Calculated properties

At the r2SCAN level, BaCa2H5F (P4/nmm) shows a ρ of 3.05 g/cm³ and an atomisation energy per atom of 3.30 eV/atom.
At the r2SCAN level, Rb3ScAs2 (Ibam) shows a ρ of 3.36 g/cm³, an energy relative to the most stable decomposition products of -50 meV/atom and an atomisation energy per atom of 2.85 eV/atom.
At the r2SCAN level, CoNi2Cu4 (R-3m, no. 166) shows a ρ of 9.25 g/cm³, an energy relative to the most stable decomposition products of 26 meV/atom, an atomisation energy per atom of 4.21 eV/atom and a density of states at the Fermi level of 0.62 per eV per atom.
According to r²SCAN+rVV10, BaBe2N2 (I4/mcm, no. 140) has a ρ of 4.57 g/cm³, an energy relative to the most stable decomposition products of -109 meV/atom and an atomisation energy per atom of 5.11 eV/atom.